DFT results

an isolated pair of neutral Fe and Bi atoms, lowest electronic state found, the interaction energy over the bare nuclei's repulsion; scalar-relativistic r2SCAN (remark: not checked against measurements; lacks spin-orbit coupling, which matters here); Coulomb screening factor for atoms 1 Å apart: 0.00632; Coulomb screening factor for atoms 1.1 Å apart: 0.00451; Coulomb screening factor for atoms 1.2 Å apart: 0.00320; Coulomb screening factor for atoms 1.3 Å apart: 0.00226; Coulomb screening factor for atoms 1.4 Å apart: 0.00158; Coulomb screening factor for atoms 1.5 Å apart: 0.00109
interstitial hydrogen close to the interface between pseudomorphic Al0.25Ga0.75N and GaN(0001), 5.0 Å into the Al0.25Ga0.75N from interface 1, the Ga face, (0001), of GaN against Al0.25Ga0.75N, bonded to 1 N at charge +1, bonded to 1 Al + 2 Ga at charge -1; hybrid DFT (HSE06) (remark: one site in one model; a metastable level; this method missed its lab check); 0/-1 trap level above the GaN valence band edge: 1.97 eV; trap depth below the GaN conduction band edge, 0/-1 transition: 1.24 eV; 0/-1 trap level above the Al0.25Ga0.75N valence band edge: 2.14 eV; trap depth below the Al0.25Ga0.75N conduction band edge, 0/-1 transition: 1.58 eV
tungsten mononitride (WN) (Pm-3m, No. 221), Ni replacing N, rich limits from the elemental reference phases or the onset of spontaneous vacancy formation, neglecting secondary compound phases; optB86b-vdW on r2SCAN geometries (remark: not checked against measurements); heat of solution of bulk nickel at the W-rich limit: 1.89 eV; heat of solution of bulk nickel at the N-rich limit: 2.97 eV
an isolated pair of neutral O and Fe atoms, lowest electronic state found, classical scattering by the repulsive part of the potential, by centre-of-mass energy; scalar-relativistic MP2 (remark: not checked against measurements; far from CCSD(T), as second order isn't enough); diffusion cross section at 100 eV: 1.92 Å²; diffusion cross section at 300 eV: 1.15 Å²; diffusion cross section at 1000 eV: 0.585 Å²; diffusion cross section at 3000 eV: 0.252 Å²
4H-silicon carbide, Pd replacing C, 4H phase, 1×10²⁰ cm⁻³ defects on C h sites, charge state +2, without free-carrier scattering; r2SCAN + T-matrix and Boltzmann transport (remark: this method missed its lab check on dopants that give free carriers); mean phonon-defect scattering rate τ⁻¹ at 2 THz from the mass perturbation VM alone: 1.0 ns⁻¹; mean phonon-defect scattering rate τ⁻¹ at 3 THz from the mass perturbation VM alone: 7.5 ns⁻¹; mean phonon-defect scattering rate τ⁻¹ at 4 THz from the mass perturbation VM alone: 48 ns⁻¹; mean phonon-defect scattering rate τ⁻¹ at 6 THz from the mass perturbation VM alone: 360 ns⁻¹; mean phonon-defect scattering rate τ⁻¹ at 8 THz from the mass perturbation VM alone: 85 ns⁻¹; mean phonon-defect scattering rate τ⁻¹ at 12 THz from the mass perturbation VM alone: 74 ns⁻¹
gaseous XeF, name: xenon monofluoride; binary-encounter-Bethe (BEB) theory on Hartree-Fock orbitals with an ωB97M-V threshold (remark: not checked against measurements; its ionization threshold is unsure); ⟨σ_ion v⟩ for Maxwellian electrons at kT_e = 2 eV: 9.2e-17 m³/s; ⟨σ_ion v⟩ for Maxwellian electrons at kT_e = 3 eV: 9.6e-16 m³/s; ⟨σ_ion v⟩ for Maxwellian electrons at kT_e = 5 eV: 7.2e-15 m³/s; ⟨σ_ion v⟩ for Maxwellian electrons at kT_e = 10 eV: 3.9e-14 m³/s
m-zirconia, F at an interstitial site next to H at an interstitial site, charge +1, spin 1/2, about C1 symmetry, nucleus: F with 2 O at 2.14 to 2.31 Å and 3 Zr at 2.25 to 2.47 Å, part of the defect, 2.14 Å from the atom with the most spin; PBEsol on HSE06 geometries; spin-up minus spin-down electron count in the atom's Voronoi cell: 0.091 electrons
gas-phase dissociation InMe2Cl⁺ → InMe2 + Cl⁺; ωB97M-V//ωB97X-D3(BJ) (remark: not checked against measurements); ΔE of dissociation at 0 K: 8.39 eV
Mo(CH2CHCH2)4 adsorbed on Mo(110); rev-vdW-DF2; ΔE_ZPE upon adsorption: -0.42 eV; net Bader charge of the adsorbate: -1.65 e; work-function difference between the surface with and without the adsorbate, one adsorbate per 1.75 nm²: -0.73 eV; highest harmonic vibrational frequency of the adsorbate: 3098 cm^-1
layered hexagonal (held flat) GaN with Mg on 4.17% of the cation sites and Ti on 4.17% of the cation sites, stress-free, one quasi-random Ga44Mg2Ti2N48 cell; r2SCAN+rVV10; Q_Bader(Ga), mean: 1.71 e; Q_Bader(Mg), mean: 1.71 e; Q_Bader(Ti), mean: 2.07 e; Q_Bader(N), mean: -1.72 e
Si dangling bond with mixed back-bonding (two C, one N) near nitrided-SiO2-covered 4H-SiC(11-20), 0.6 Å into the 4H-SiC from interface 2, total charge 0, reaction: Si• + H2O → Si-OH + H; r2SCAN + transition-state theory with a kT/h prefactor (remark: one path at one site in one model; the bonds that change differ from those named; an end point may not be fully relaxed; the reactants have a lower arrangement; not checked against measurements); log10 of the ZPE-corrected forward rate constant in s⁻¹ at 125 °C: 4.5; log10 of the ZPE-corrected forward rate constant in s⁻¹ at 400 °C: 8.2
OH-terminated wurtzite ZnO(0001) with a bridging hydroxyl density of 5.6 nm⁻², inhibitor layer of aniline (bound by aniline + OH* → C6H6N* + H2O), in-plane cell area 1.44 nm²; HSE06-D3(BJ)//r2SCAN+rVV10 (remark: r2SCAN+rVV10 missed its lab check on layers' densities and losses); ΔE per molecule added, θ = 0 → 0.7 nm⁻²: -0.25 eV; ΔE per molecule added, θ = 0.7 → 1.4 nm⁻²: -0.27 eV; ΔE per molecule added, θ = 1.4 → 2.1 nm⁻²: -0.33 eV; ΔE per molecule added, θ = 2.1 → 2.8 nm⁻²: -0.42 eV; ΔE per molecule added, θ = 2.8 → 3.5 nm⁻²: 0.19 eV; ΔE per molecule added, θ = 3.5 → 4.2 nm⁻²: 0.16 eV